When an In atom (bonded to 5 O; 3.25 Å from the defect) at interstitial H (charge -1; as a hydroxyl; nearest metals Ga at 2.4 Å, In at 2.6 Å, Ga at 2.7 Å, Zn at 2.8 Å and In at 3.3 Å) in amorphous InGaZnO4 is calculated with HSE06 on r²SCAN geometries (remark: such values missed their lab check, which had only other elements; a learned potential made the glass; it may ionize in a larger cell; metals trap two of the electrons, and in HSE06 such forms are almost never as stable as charge +1), the ¹¹⁵In NQCC (C_Q) is 149 MHz.

We ran B2GP-PLYP-D3(BJ)//ωB97X-D3(BJ) on gaseous InH2(PH3) (name: dihydrido(phosphine)indium) (remark: not checked against measurements) and found that its first vertical ionization energy is 6.64 eV, its ionization energy (adiabatic) is 5.76 eV, its electron affinity at the fixed neutral geometry is 0.62 eV, its AEA is 1.14 eV and its anion VDE is 1.67 eV.

We ran transition-state theory on r²SCAN+rVV10 on (benzene)(1,3-cyclohexadiene)ruthenium adsorbed on a full inhibitor layer of aniline (bound by aniline → C6H6N* + ½ H2; 1.9 per nm²), less one molecule per cell, on clean (0001) surface of ruthenium (1.57 nm² periodic slab model) (remark: not checked against measurements; with estimated vibrations) and found that its Arrhenius activation energy Ea,des for desorption of the intact molecule, T = 250 °C is 3.05 eV, its log10(ν_des / s⁻¹) for desorption of the intact molecule at 250 °C is 18.1, its log10(k_des/s⁻¹) for molecular desorption at 150 °C is -18.2, its log10(k_des/s⁻¹) for molecular desorption at 250 °C is -11.2 and its log10(k_des/s⁻¹) for molecular desorption at 350 °C is -6.6.

We ran HSE06 on r²SCAN geometries on an In atom (bonded to 4 O at 2.01 to 2.12 Å) in amorphous In-Ga-Zn oxide (In:Ga:Zn = 2:1:1) (defect-free, quenched sample 7) (remark: such values missed their lab check, which had only other elements; a learned potential made the glass) and found that its ¹¹⁵In NQCC (C_Q) is -277 MHz.

We ran ωB97M-V/SMD//B3LYP-D4 with 12 explicit outer waters plus a DLPNO-CCSD(T) correction found without them on the deprotonation of [Hf(HO2)(OH)3(H2O)2] to [Hf(O2)(OH)3(H2O)2]⁻ and H⁺ in aqueous solution (ligand, in any protonation state: peroxide) (remark: the same calculation in ωB97M-V/SMD missed its lab check; the method's mean absolute error on like measurements is 1.9 log units) and found that its acid dissociation constant (pKa) at 25 °C is 4.8.

We ran ωB97M-V/SMD//B3LYP-D4 on the second transition state in the aqueous cleavage of the Si-C bond of SiF3-CH3 (a cluster model of a low-k organosilicate) by OH⁻ (3 further explicit waters, etchant at 1 mol/L, associative path; at this point: Si-O forms, Si-C breaks and H transfer) and found that its Si–C(leaving group) Wiberg bond index is 0.35, its intrinsic atomic orbital partial charge on the central silicon atom is 1.94 e, its q_IAO(leaving C) is -0.91 e and its bond order (Wiberg) of the nascent Si–O bond is 0.42.

We ran DFT-PBEsol on rocksalt MgO with 1 Mg replaced by Be in a supercell of 16 formula units ((111) film clamped to the lattice of NbN, space group Cm, pseudocubic axes a ≤ b ≤ c, single domain at 0 K and fixed strain) (remark: not checked against measurements; r2SCAN+rVV10 misses the rise in permittivity seen in real (Be,Mg)O films) and found that its out-of-plane differential permittivity averaged over fields from −1 to +1 MV/cm is 12.5, its out-of-plane polarization change ΔP⊥ under an applied field of 1 MV/cm is 1.02 μC/cm2 and its volumetric energy storage density (ESD) at 1 MV/cm applied across the film thickness is 0.51 J/cm³.

We ran transition-state theory on r²SCAN+rVV10 on a Cu adatom on Al(110) (remark: this method missed its lab check on barriers; the adatom is metastable, as it's lower once it enters or rearranges the surface; the prefactor is assumed, and may be tenfold off) and found that its exchange rate per path with a surface atom at 25 °C is 16000 s⁻¹, its exchange rate per path with a surface atom at 100 °C is 760000 s⁻¹, its exchange rate per path with a surface atom at 250 °C is 6.3e+07 s⁻¹ and its exchange rate per path with a surface atom at 400 °C is 7.2e+08 s⁻¹.

We ran r²SCAN+rVV10 on EtSH adsorbed on W(110), with half a layer of O in threefold hollows (2×1) (coverage 0.88 per nm², intact) (remark: not checked against measurements; at best metastable, as a reacted form is lower in r2SCAN+rVV10) and found that its adsorbate binding energy Eb (more negative = stronger binding) is -1.26 eV.

We ran RPBE//rev-vdW-DF2 on SiHCl* dissociation to SiCl* + H* on Si-terminated RhSi(011), a MnP-type structure indexed with b < a < c and found that its ETS − EIS, with the adsorbed reactant as initial state is 0.35 eV.

We ran HSE06 + transition-state theory with r²SCAN prefactors on H at an interstitial site in amorphous In-Zn oxide (In:Zn = 1:3 at. ratio) (sample #2, 153 atoms) (remark: a learned potential made the glass; the activation energy is too high, to judge by measurements) and found that its effective activation energy of defect diffusion, charge state +1, 100 to 400 °C is 1.52 eV and its log10 of the diffusion prefactor in cm²/s (charge +1, 100 to 400 °C) is -0.4.

We ran hybrid DFT (HSE06) on a P substitutional on C paired with a P substitutional on Si in 4H-silicon carbide (lowest-energy configuration for each charge state) (remark: the pair may not be bound; not checked against measurements) and found that its trap level Et − Ev (2+/0) is 2.46 eV, its pressure derivative of the (+2/0) level position above the valence-band maximum is 5 meV/GPa and its pressure coefficient of EC − ε(+2/0) is -3 meV/GPa.

When the reaction O-H* + AlCl3 → O-AlCl2* + HCl on amorphous SiO2 with 4.1 OH per nm² (1.45 nm² cell) is calculated with ωB97M-V//r²SCAN+rVV10 (remark: not checked against measurements; one patch of a glass that a learned potential made; the slab has a lower form), the E(adsorbed products) − E(separated reactants) is -1.14 eV, the overall reaction energy, separated reactants to separated products is -0.87 eV and the desorption energy of the gaseous by-product is 0.27 eV.

When CH3CH2CHC on the Sc/Si-terminated ScSi(010) surface (c < a < b setting) is calculated with rev-vdW-DF2 (remark: the program warned about an electronic state), the minimum bond length from adsorbed-species carbon to surface silicon is 1.88 angstrom, the minimum bond length from adsorbed-species carbon to surface scandium is 2.36 angstrom, the minimum bond length from adsorbed-species hydrogen to surface scandium is 2.23 angstrom and the longest C–C bond in the adsorbed species is 1.53 angstrom.

When the Cl + Te system (two neutral atoms in free space) (lowest state found, impact parameter b = 0, vs. Ecm) is calculated with scalar-relativistic PBE0 (remark: not checked against measurements), the r_min at 1000 eV is 0.589 angstrom and the r_min at 3000 eV is 0.3963 angstrom.

When the reaction Si-H* + Ru(EtCp)2 → Si-Ru(EtCp)* + EtCpH (Ru(EtCp)2 = bis(ethylcyclopentadienyl)ruthenium) at a full inhibitor layer of (dimethylamino)trimethylsilane (bound by SiMe3(NMe2) + H* → SiC3H9* + C2H7N; 3.4 per nm²) on Si(100)-2×1 fully covered by H–Si–Si–OH dimers with the same orientation along the row (in-plane cell area 1.18 nm², pressure of the gas 10 Pa) is calculated with transition-state theory on ωB97M-V//r²SCAN+rVV10 (remark: not checked against measurements; crowded by its periodic images; from a constrained structure, not a true saddle; the final products' energy is unknown; with estimated vibrations), the log10(r_net / s⁻¹) per site at 150 °C, competing reactions neglected is -88.8, the log10(r_net / s⁻¹) per site at 250 °C, competing reactions neglected is -72.5 and the log10(r_net / s⁻¹) per site at 350 °C, competing reactions neglected is -61.3.